{"compound": "low-density a-InGaZnO4 (ρ = 5.53 g/cm³)", "system": "O atom (bonded to 1 In, 1 Ga and 2 Zn at 1.86 to 2.29 Å), undefected host, quenched structure no. 5", "method": "HSE06 on r²SCAN geometries", "remark": "such values missed their lab check; a learned potential made the glass", "¹⁷O QCC (C_Q) [MHz]": -3.24}